First-principles data

[Cd(C<sub>2</sub>H<sub>7</sub>O<sub>7</sub>P<sub>2</sub>)(H<sub>2</sub>O)<sub>4</sub>]⁺(aq), octahedral, singlet, ligand bound by 1 alcohol OH and 1 phosphoryl O, protonated at coordinated alcohol O and phosphoryl O ×3; ligand, in any protonation state: 1-hydroxyethane-1,1-diphosphonate / ωB97M-V/SMD//B3LYP-D4 with no outer waters / net atomic charge of cadmium from intrinsic atomic orbitals: 1.60 e / ligand IAO charge, 1-hydroxyethane-1,1-diphosphonate: -0.76 e / IAO group charge averaged over the water ligands: 0.04 e / intrinsic atomic orbital (IAO) charge of the most positive hydrogen: 0.448 e